DFT results

Boltzmann equation in r2SCAN run on zircon-type TaBO4, temperature: 300 finished: κ_l,avg at T = 300 K (r²SCAN) = 45.9 W m-1 K-1
Boltzmann equation in r2SCAN run on schiavinatoite (NbBO4), temperature: 300 finished: κ_l,avg at T = 300 K (r²SCAN) = 38.3 W m-1 K-1
Boltzmann equation in r2SCAN run on ScIn(PO4)2 in I-4m2 finished: κ_l,avg at T = 300 K (r²SCAN) = 9.5 W m-1 K-1
Boltzmann equation in r2SCAN run on LaPdSb in F-43m, temperature: 300 finished: κ_l,avg at T = 300 K (r²SCAN) = 1.68 W m-1 K-1, lattice thermal conductivity along the least conductive direction at 300 K (BTE, r2SCAN) = 1.68 W m-1 K-1, max-to-min anisotropy ratio of the phonon thermal conductivity at 300 K from r²SCAN BTE calculations = 1.00, mean relative phonon linewidth at 300 K (BTE, r2SCAN) = 2.9 %, fraction of the phonon thermal conductivity carried by interband tunneling at 300 K (r2SCAN BTE) = 5 %
Boltzmann equation in r2SCAN run on CuGa3P2S2 in Pmn21, temperature: 300 finished: κ_l,avg at T = 300 K (r²SCAN) = 14.8 W m-1 K-1